* strontium tin fluoride (SrSnF6) (R-3): rev-vdW-DF2 magnetic moment 0.00 μB per atom
* MgZn2SnPN5 (P21): r2SCAN+rVV10 magnetic moment 0.00 μB per atom
* lithium protactinium iodide (Li2PaI6) (Pnma): r2SCAN+rVV10 (remark: the magnetic order is undecided) magnetic moment 0.11 μB per atom
* Sc-Ni compound ScNi3 (P-4m2): DFT-r2SCAN magnetic moment 0.16 μB per atom